Calculated properties

Si2CGe (R3m), (11-20) slab, 10.0-Å-thick slab / DFT (r2SCAN) / average DOS within approximately ±0.2 eV of the Fermi level: 0.264 states/eV per atom